With PBEsol ΔSCF on r²SCAN+rVV10 geometries, we obtain for an S atom (in FS; bonded to F, and to 4 Ta of the surface) of reacted SF6 (split into FS (on Ta) and 5 × F (on Ta)) on Ta(110) (clean surface) (coverage 0.81 per nm²) (remark: not checked against measurements; other products may be lower) a shift in S 2p3/2 core ionisation energy (binding energy plus adsorbate-free surface work function) relative to sulfur attached to 6 F in SF6 gas of -11.42 eV.

Calculations on an S atom (bonded to 2 H, and to Ti of the surface; donating 2 H bonds to O) of intact adsorbed H2S on bare anatase TiO2(101) (coverage 0.86 per nm²) with HSE06 ΔSCF on r²SCAN+rVV10 geometries (remark: not checked against measurements) yield a S 2p3/2 XPS peak shift in binding energy, referenced to S with 2 bonded H neighbours in H2S vapour of -0.83 eV.

With PBEsol ΔSCF on r²SCAN+rVV10 geometries, we obtain for an S atom (bonded to 2 Si and Ti of the surface) of reacted SF4 (split into S (on Si and Ti), 3 × F (on Ti) and F (on Si and Ti)) on bare C54-TiSi2(001) (coverage 0.64 per nm²) (remark: not checked against measurements; the thin slab distorts; the surface is metastable, as it has a lower form; other products may be lower) a shift in S 2p3/2 core ionisation energy (binding energy plus adsorbate-free surface work function) relative to sulfur attached to 4 F in SF4 gas of -10.98 eV.

Calculations on an S atom (bonded to 4 F, and to 2 Ru of the surface) of intact adsorbed SF4 on Ru(0001) with one hcp-bound O atom per four top-layer Ru atoms (2×2 periodicity) (coverage 0.99 per nm²) with PBEsol ΔSCF on r²SCAN+rVV10 geometries (remark: not checked against measurements; at best metastable, as a reacted form is lower; a bond of the surface opens) yield a shift in S 2p3/2 core ionisation energy (binding energy plus adsorbate-free surface work function) relative to sulfur attached to 4 F in SF4 gas of -5.19 eV.

Calculations on an S atom (bonded to 4 F, and to Ir of the surface) of intact adsorbed SF4 on Ir(111)-(2×2) with 0.25 ML of O in fcc sites (coverage 0.98 per nm²) with PBEsol ΔSCF on r²SCAN+rVV10 geometries (remark: not checked against measurements; at best metastable, as a reacted form is lower) yield a shift in S 2p3/2 core ionisation energy (binding energy plus adsorbate-free surface work function) relative to sulfur attached to 4 F in SF4 gas of -3.23 eV.

Calculations on an S atom (bonded to Si and Ge of the surface) of adsorbed atomic S on Si0.5Ge0.5(100)-(2×1) slab whose dimer atoms each carry one H (coverage 0.82 per nm²) with HSE06 ΔSCF on r²SCAN+rVV10 geometries (remark: not checked against measurements; one random arrangement of the alloy; a bond of the surface opens) yield a S 2p3/2 XPS peak shift in binding energy, referenced to S with 2 bonded H neighbours in H2S vapour of -3.92 eV.